Computed values

[r²SCAN+U] copper molybdate (CuMoO₄) (P2₁/c, No. 14), temperature: 150 (remark: without scattering by spins): phonon thermal conductivity κph in the direction where it is highest, from the Boltzmann equation with r2SCAN+U at 150 K = 3.04 W/(m·K), average lattice thermal conductivity of the isotopically pure crystal at 150 K (BTE, r2SCAN+U) = 1.71 W/(m·K), κph,a (150 K, r2SCAN+U BTE) = 3.00 W/(m·K), κ_lat,b (150 K, BTE, r²SCAN+U) = 1.06 W/(m·K), r²SCAN+U Boltzmann transport lattice thermal conductivity κ_lat along [001] at 150 K = 1.11 W/(m·K)